Computed values

HCOO adsorbed on Ir(111) precovered with 1.9 hfac per nm², 1.61 nm² cell, hfac: hexafluoroacetylacetonate
functional: RPBE//rev-vdW-DF2
remark: the same calculation in rev-vdW-DF2 missed its lab check on clean surfaces
formation energy (against H2O(g), CH4(g) and H2(g)): 2.31 eV

oxygen adatom on chlorine-precovered rhodium (211) (5.6 × 10¹⁴ Cl atoms/cm²), slab cell with a surface area of 1.07 nm²
functional: optB88-vdW//rev-vdW-DF2
remark: the same calculation in rev-vdW-DF2 missed its lab check on clean surfaces
formation energy (against H2O(g) and H2(g)): 0.96 eV
change in adsorption energy from the clean surface (positive if weaker): 0.93 eV

atomic O adsorbed on Ru(10-15) precovered with 1.2 chd per nm², 1.69 nm² cell, chd: 1,3-cyclohexadiene
functional: rev-vdW-DF2
remark: this method missed its lab check on clean surfaces
formation energy (against H2O(g) and H2(g)): -0.84 eV